Calculated properties

NaBi(CO3)2 in Pmc21 | HSE06 | calculated least direct gap 5.51 eV | calculated band gap with spin-orbit coupling 4.48 eV | calculated least direct gap with spin-orbit coupling 4.64 eV
monoclinic Ca6Te5Se in C2/m, monoclinic | HSE06 | calculated least direct gap 3.02 eV | calculated band gap with spin-orbit coupling 2.05 eV | calculated least direct gap with spin-orbit coupling 2.86 eV
orthorhombic Zn3Sr2O5 in Immm, orthorhombic | HSE06 | calculated least direct gap 2.61 eV | calculated band gap with spin-orbit coupling 2.01 eV
trigonal CuSbTeO6 in P-31c, trigonal | HSE06 | calculated least direct gap 0.13 eV
hexagonal Ta7DyO19 in P-6c2, hexagonal | HSE06 (remark: 4f levels left out) | calculated least direct gap 4.84 eV | calculated band gap with spin-orbit coupling 4.64 eV | calculated least direct gap with spin-orbit coupling 4.71 eV
monoclinic MnLiBr4 in P2/m, monoclinic | HSE06 | calculated least direct gap 0.53 eV
triclinic C8H13Cl2N5O4Zn in P-1, triclinic | HSE06 | calculated least direct gap 4.34 eV | calculated band gap with spin-orbit coupling 4.33 eV
rhombohedral InTl2RbCl6 in R-3, rhombohedral | HSE06 | calculated least direct gap 4.94 eV | calculated band gap with spin-orbit coupling 4.73 eV | calculated least direct gap with spin-orbit coupling 4.73 eV
orthorhombic Sn2Sr5P6 in Pbam, orthorhombic | HSE06 | calculated least direct gap 0.83 eV | calculated band gap with spin-orbit coupling 0.75 eV | calculated least direct gap with spin-orbit coupling 0.82 eV
rhombohedral HfY3Rb3Se8 in R-3m, rhombohedral | HSE06 | calculated least direct gap 2.35 eV | calculated band gap with spin-orbit coupling 2.18 eV | calculated least direct gap with spin-orbit coupling 2.18 eV
orthorhombic MgRb2Te2 in Ibam, orthorhombic | HSE06 | calculated least direct gap 3.34 eV | calculated band gap with spin-orbit coupling 3.06 eV | calculated least direct gap with spin-orbit coupling 3.08 eV
Rb3LaEr2Te6 in C2/m | r2SCAN+rVV10 (remark: 4f levels left out) | calculated least direct gap 2.24 eV